| Compound | Case | Theory | Remark | Eth (thermochemical, 0 K) [eV] |
|---|---|---|---|---|
| gas-phase ion-pair formation e⁻ + W(CO)4(CNMe) → W(CO)3(CNMe)⁻ + CO⁺ + e⁻ | CNMe: methyl isocyanide | ωB97M-V//ωB97X-D3(BJ) | not checked against measurements | 14.60 |
| gas-phase dissociative electron attachment e⁻ + SiF2(OMe) → SiF(OMe) + F⁻ | - | r2SCAN-D4//ωB97X-D3(BJ) | not checked against measurements | 1.46 |
| gas-phase dissociative ionization e⁻ + Rh(iPr-amd)(CO)2 → Rh(CO)2 + iPr-amd⁺ (rearranged) + 2 e⁻ | iPr-amd: N,N'-diisopropylacetamidinato | ωB97M-V//ωB97X-D3(BJ) | not checked against measurements | 9.46 |
| the gas-phase dissociative ionization e⁻ + GaH(NH3) → Ga(NH3) + H⁺ + 2 e⁻ | - | CCSD(T)//ωB97X-D3(BJ) | not checked against measurements | 16.45 |
| gas-phase dissociative electron attachment e⁻ + IrCp(NH3) → Ir(NH3) + Cp⁻ | - | B2GP-PLYP-D3(BJ)//ωB97X-D3(BJ) | not checked against measurements; spin-contaminated | 1.90 |
| gas-phase electron-impact dissociative ionization MnH + e⁻ → Mn⁺ + H + 2e⁻ | - | r2SCAN-D4//ωB97X-D3(BJ) | not checked against measurements; a ground state's spin is unsure | 8.99 |
| reaction MoCl4(NH2)(g) + e⁻ → MoCl4(g) + NH2⁻(g) | - | B2GP-PLYP-D3(BJ)//ωB97X-D3(BJ) | not checked against measurements | 1.65 |
| reaction WF5(SH)(g) + e⁻ → WF4(SH)⁺(g) + F⁻(g) + e⁻ | - | PBE0-D3(BJ)//ωB97X-D3(BJ) | not checked against measurements | 9.67 |
| gas-phase electron-impact dissociative ionization e + GaBr3 → GaBr2⁺ + Br + 2e | - | B2GP-PLYP-D3(BJ)//ωB97X-D3(BJ) | not checked against measurements | 11.26 |
| the gas-phase dissociative ionization e⁻ + NbO(OMe) → Nb(OMe) + O⁺ + 2 e⁻ | - | PBE0-D3(BJ)//ωB97X-D3(BJ) | not checked against measurements | 21.09 |
| dissociative electron ionisation of an isolated AlBrI molecule giving neutral AlBr, I⁺ and 2 outgoing electrons | - | r2SCAN-D4//ωB97X-D3(BJ) | not checked against measurements | 12.32 |
| gas-phase dissociative ionization e⁻ + SiH2(nBu) → SiH2 + nBu⁺ (rearranged) + 2 e⁻ | - | ωB97M-V//ωB97X-D3(BJ) | not checked against measurements | 9.45 |
| gas-phase dissociative ionization e⁻ + TeHMe → TeH⁺ + CH3 + 2 e⁻ | - | CCSD(T)//ωB97X-D3(BJ) | not checked against measurements | 11.17 |
| dissociative electron ionisation of an isolated SO(OH)2 molecule giving neutral SO2(OH), H⁺ and 2 outgoing electrons | parent molecule: sulfurous acid | ωB97M-V//ωB97X-D3(BJ) | not checked against measurements | 17.27 |
| the gas-phase ion-pair formation e⁻ + Co(MeCp) → Co⁺ + MeCp⁻ + e⁻ | - | ωB97M-V//ωB97X-D3(BJ) | not checked against measurements; unsure, as CCSD(T) disagrees | 8.57 |
| gas-phase electron-impact dissociative ionization e + SiHFCl2 → SiHFCl⁺ + Cl + 2e | - | CCSD(T)//ωB97X-D3(BJ) | not checked against measurements | 12.89 |
| reaction RuH(PF3)(g) + e⁻ → RuH(g) + PF3⁺(g) + 2e⁻ | - | r2SCAN-D4//ωB97X-D3(BJ) | not checked against measurements | 13.28 |
| the gas-phase dissociative electron attachment e⁻ + PtBr2(CO) → PtBr2⁻ + CO | - | ωB97M-V//ωB97X-D3(BJ) | not checked against measurements | -2.14 |
| gas-phase ion-pair formation e⁻ + GeEtCl → GeCl⁻ + C2H5⁺ + e⁻ | - | CCSD(T)//ωB97X-D3(BJ) | not checked against measurements | 9.37 |
| gas-phase electron-impact dissociative ionization e + VO2(OH) → VO(OH)⁺ + O + 2e | - | PBE0-D3(BJ)//ωB97X-D3(BJ) | not checked against measurements | 13.47 |
| the gas-phase dissociative ionization e⁻ + NbI4 → NbI3⁺ + I + 2 e⁻ | - | CCSD(T)//ωB97X-D3(BJ) | not checked against measurements; includes a large, rough spin-orbit shift | 10.11 |
| gas-phase dissociative electron attachment e⁻ + Rh(Me-amd)(CO) → Rh(Me-amd)⁻ + CO | Me-amd: N,N'-dimethylacetamidinato | B2GP-PLYP-D3(BJ)//ωB97X-D3(BJ) | not checked against measurements; a ground state's spin is unsure | 2.37 |
| gas-phase electron-impact dissociative ionization e + SbFBr2 → SbBr2⁺ + F + 2e | - | B2GP-PLYP-D3(BJ)//ωB97X-D3(BJ) | not checked against measurements | 12.55 |
| the gas-phase dissociative ionization e⁻ + ZnCl(NC4H8) → ZnCl + NC4H8⁺ (rearranged) + 2 e⁻ | ligand: pyrrolidino | PBE0-D3(BJ)//ωB97X-D3(BJ) | not checked against measurements | 7.93 |
| dissociative electron capture by gaseous SnFI2 to give SnI2 + F⁻ | - | CCSD(T)//ωB97X-D3(BJ) | not checked against measurements | -0.18 |
| the gas-phase dissociative ionization e⁻ + Ru(allyl)Br(CO)2 → RuBr(CO)2⁺ + allyl + 2 e⁻ | - | PBE0-D3(BJ)//ωB97X-D3(BJ) | not checked against measurements | 10.93 |
| dissociative attachment of an electron to an isolated Rh(O2CH) molecule yielding O2CH⁻ and atomic Rh | - | r2SCAN-D4//ωB97X-D3(BJ) | not checked against measurements; a ground state's spin is unsure; an atom's spin-orbit lowering may be too small | 0.29 |
| reaction TaCl4(g) + e⁻ → TaCl3⁺(g) + Cl⁻(g) + e⁻ | - | PBE0-D3(BJ)//ωB97X-D3(BJ) | not checked against measurements | 8.40 |
| the gas-phase dissociative ionization e⁻ + ZrCl3I → ZrCl3 + I⁺ + 2 e⁻ | - | B2GP-PLYP-D3(BJ)//ωB97X-D3(BJ) | not checked against measurements; includes a large, rough spin-orbit shift | 13.83 |
| gas-phase ion-pair formation e⁻ + CoCp(CO)(NH3) → CoCp(CO)⁻ + NH3⁺ + e⁻ | - | PBE0-D3(BJ)//ωB97X-D3(BJ) | not checked against measurements; a ground state's spin is unsure | 9.73 |
| reaction MoF4Cl2(g) + e⁻ → MoF3Cl2⁺(g) + F⁻(g) + e⁻ | - | B2GP-PLYP-D3(BJ)//ωB97X-D3(BJ) | not checked against measurements | 9.34 |
| dissociative electron ionisation of an isolated SiH2Br2 molecule giving neutral SiH2Br, Br⁺ and 2 outgoing electrons | - | r2SCAN-D4//ωB97X-D3(BJ) | not checked against measurements | 15.66 |